Q: What does rev-vdW-DF2 give for solid Ti(C5Me5)(C5H7N2)Cl2 (C5H7N2 has SMILES Cc1cc(C)[n-]n1) (molecular solid, space group: P-1, formula units per primitive cell: 2) (remark: this method missed its lab check on differences between like compounds; this functional's sublimation energies depend on the pseudopotentials)?
A: The static sublimation energy (no vibrations) is 136.2 kJ/mol, the sublimation enthalpy at 298 K (estimated as the static energy minus 2RT) is 131.3 kJ/mol, the energy to separate the crystal into unrelaxed molecules is 142.2 kJ/mol and the energy change of a free molecule on relaxing from its shape in the crystal is -5.9 kJ/mol.

Task: estimate the r2SCAN+rVV10//rev-vdW-DF2 result for solid Sn(C12H26N2) (C12H26N2 has SMILES CC([N-]C(C)(C)C)C(C)[N-]C(C)(C)C) (molecular solid, space group: P21/c, formula units per primitive cell: 8) (remark: the same calculation in rev-vdW-DF2 missed its lab check on differences between like compounds).
Answer: static sublimation energy (no vibrations) 105.0 kJ/mol and sublimation enthalpy at 298 K (estimated as the static energy minus 2RT) 100.0 kJ/mol

Q: What does r2SCAN+rVV10//rev-vdW-DF2 give for solid Ru(tmeda)(acac)2 (molecular solid, space group: P-1, formula units per primitive cell: 2) (remark: the same calculation in rev-vdW-DF2 missed its lab check on differences between like compounds)?
A: The static sublimation energy (no vibrations) is 139.0 kJ/mol and the sublimation enthalpy at 298 K (estimated as the static energy minus 2RT) is 134.1 kJ/mol.

Q: What does r2SCAN-D4//rev-vdW-DF2 give for solid Mo(C11H19N2)2(NtBu)2 (C11H19N2 has SMILES CC(C)(C)c1cc(C(C)(C)C)[n-]n1) (molecular solid, space group: P21/c, formula units per primitive cell: 4) (remark: the same calculation in rev-vdW-DF2 missed its lab check on differences between like compounds)?
A: The static sublimation energy (no vibrations) is 130.0 kJ/mol, the sublimation enthalpy at 298 K (estimated as the static energy minus 2RT) is 125.0 kJ/mol and the D4 dispersion part of the static sublimation energy is 102.2 kJ/mol.

Task: estimate the rev-vdW-DF2 result for solid Rh(C6H4F3)(PMe3)(C2H4) (C6H4F3 has SMILES FC(F)(F)[c-]1cccc1) (molecular crystal, space group Pbca, Z = 8) (remark: this method missed its lab check on differences between like compounds; this functional's sublimation energies depend on the pseudopotentials).
Answer: static sublimation energy (no vibrations) 106.3 kJ/mol, sublimation enthalpy at 298 K (estimated as the static energy minus 2RT) 101.4 kJ/mol, energy to separate the crystal into unrelaxed molecules 114.6 kJ/mol and energy change of a free molecule on relaxing from its shape in the crystal -8.3 kJ/mol

Task: estimate the r2SCAN-D4//rev-vdW-DF2 result for solid Ga(C14H26N3)(Me)2 (C14H26N3 has SMILES CC(C)(C)NCc1ccc(CNC(C)(C)C)[n-]1) (molecular crystal, space group P-1, Z = 2 in the primitive cell, hypothetical structure based on the Al analogue) (remark: the same calculation in rev-vdW-DF2 missed its lab check on differences between like compounds).
Answer: static sublimation energy (no vibrations) 128.3 kJ/mol, sublimation enthalpy at 298 K (estimated as the static energy minus 2RT) 123.4 kJ/mol and D4 dispersion part of the static sublimation energy 76.5 kJ/mol

Task: estimate the rev-vdW-DF2 result for crystalline GeI4 (molecular crystal, space group Pa-3, 8 formula units per primitive cell, hypothetical packing copied from the Si analogue) (remark: this method missed its lab check on differences between like compounds; this functional's sublimation energies depend on the pseudopotentials).
Answer: static sublimation energy (no vibrations) 91.0 kJ/mol, sublimation enthalpy at 298 K 86.1 kJ/mol, energy to separate the crystal into unrelaxed molecules 91.6 kJ/mol and energy change of a free molecule on relaxing from its shape in the crystal -0.6 kJ/mol

Q: What does rev-vdW-DF2 give for the sublimation of 1/2 mol of solid Co2(CO)8 to give 1 mol of gaseous CoC4O4 (molecular solid, space group: P21/m, formula units per primitive cell: 4) (remark: this method missed its lab check on differences between like compounds; this functional's sublimation energies depend on the pseudopotentials)?
A: The static sublimation energy (no vibrations) is 135.1 kJ/mol and the sublimation enthalpy at 298 K is 128.1 kJ/mol.